According to HSE06 ΔSCF on r2SCAN+rVV10 geometries, a C atom (in C9H17N2O3Zr; bonded to H, 2 C and Zr; one of 5 alike) of the adsorbed product of the step O-Zr(C5H5)(NMe2)2* + O3 → O-Zr(C5H5)(NMe2)(NMeCH2-OOOH)* (earlier: ZrCp(NMe2)3 binds at O-H and loses NMe2 as HNMe2) on α-cristobalite SiO2(101) with 4.9 single silanols per nm² (coverage 0.61 per nm²) (remark: not checked against measurements; the product may have lower forms) has a C 1s BE shift referenced to C bonded to H, 2 C and Zr in gas-phase ZrCp(NMe2)3 of 0.36 eV.